{"formula": "zinc blende gallium antimonide", "case": "vacancy–Si complex (V_Sb–Si_Sb), in its lowest form at each charge", "xc": "hybrid DFT (HSE06)", "remark": "not checked against measurements", "change in formation energy at a hydrostatic volume change of +1.5% (charge +2, Fermi level at the valence band top) [meV]": -76, "change in formation energy at +2% biaxial strain in the (001) plane in the most favourable orientation (charge +2, Fermi level at the valence band top) [meV]": 121, "change in formation energy at +1% strain under uniaxial stress along [110] in the most favourable orientation (charge +2, Fermi level at the valence band top) [meV]": 29}